- InNbO<sub>4</sub> (space group #5): DFT-LDA (remark: doubtful: it includes the strain energy of another functional's geometry) formation enthalpy -2.6 eV per atom